{"compound": "monoclinic HfO2", "system": "O-site Te, 4-coordinate O site, mean O–Hf bond length 2.20 Å, spin-only moments 0 μB (charge +6) and 1 μB (charge +5)", "method": "DD-r²SCAN", "remark": "it has rearranged away from the named sites; one charge is never the lowest (negative U); an unsure charge correction; such values missed their lab check", "E_rel (q = +6, from the q = +5 geometry) [eV]": 1.77, "E_rel (q = +5, from the q = +6 geometry) [eV]": 2.42}
{"compound": "beta-N4Si3", "system": "Si-site vanadium, total spin moment of 0 μB in the +1 charge state and 1 μB in the 0 charge state", "method": "HISS", "remark": "such values missed their lab check", "E_rel (q = +1, from the q = 0 geometry) [eV]": 0.78, "electron–phonon coupling strength (Huang–Rhys factor) in charge state +1, from the geometry of charge state 0": 8.0, "energy of the effective phonon mode at charge +1, 1D configuration coordinate for the +1/0 transition [meV]": 89, "E_rel (q = 0, from the q = +1 geometry) [eV]": 0.80, "electron–phonon coupling strength (Huang–Rhys factor) in charge state 0, from the geometry of charge state +1": 8.3, "energy of the effective phonon mode at charge 0, 1D configuration coordinate for the +1/0 transition [meV]": 89}
{"compound": "alpha-quartz SiO2", "space_group": "P3221", "system": "interstitial Au, net spin 1 μB at charge +2 and 0 μB at charge +1", "method": "HSE", "remark": "such values missed their lab check", "E_rel (q = +2, from the q = +1 geometry) [eV]": 1.04, "electron–phonon coupling strength (Huang–Rhys factor) in charge state +2, from the geometry of charge state +1": 28, "energy of the effective phonon mode at charge +2, 1D configuration coordinate for the +2/+1 transition [meV]": 28, "E_rel (q = +1, from the q = +2 geometry) [eV]": 1.17, "electron–phonon coupling strength (Huang–Rhys factor) in charge state +1, from the geometry of charge state +2": 34, "energy of the effective phonon mode at charge +1, 1D configuration coordinate for the +2/+1 transition [meV]": 26}
{"compound": "Si", "system": "defect pair of an O interstitial and a lattice vacancy, total spin moment of 0 μB in the 0 charge state and 1 μB in the -1 charge state", "method": "DD-r²SCAN", "remark": "such values missed their lab check", "E_rel (q = 0, from the q = -1 geometry) [eV]": 0.12, "electron–phonon coupling strength (Huang–Rhys factor) in charge state 0, from the geometry of charge state -1": 7.8, "energy of the effective phonon mode at charge 0, 1D configuration coordinate for the 0/-1 transition [meV]": 16, "E_rel (q = -1, from the q = 0 geometry) [eV]": 0.14, "electron–phonon coupling strength (Huang–Rhys factor) in charge state -1, from the geometry of charge state 0": 8.1, "energy of the effective phonon mode at charge -1, 1D configuration coordinate for the 0/-1 transition [meV]": 18}